First-principles data

Crystal & System & Theory & Remark & Result \\
\hline
wurtzite BeO with Mg on 8.33% of the cation sites & stress-free, one quasi-random Be44Mg4O48 cell, lowest unconstrained path found for polarization reversal in 48 formula units & HSE06 on r2SCAN+rVV10 geometries & - & theoretical energy gap (at the transition state) 8.37 eV \\
Ti atom inserted into amorphous Si2N2O & electron chemical potential at midgap & r2SCAN meta-GGA & not checked against measurements; a learned potential made the glass; the guest binds to a flaw of the glass in some cells & thermodynamically stable charge state 1 e \\